First-principles data

When Mg3Ir2Si (Fd-3m) is calculated with DFT (r2SCAN), the volume-normalised absorption cross-section of a small spherical particle in water over 400–700 nm is 12 μm²/μm³ and the volume-normalised absorption cross-section of a small spherical particle in water over 700–1350 nm is 5.7 μm²/μm³.